GaB5N4As2 (Amm2) by GFN1-xTB (tight binding) → atomic volume 12.4 Å3/atom
SnInCu (Amm2) by PET-OMat-S (machine-learned potential) → atomic volume 21.6 Å3/atom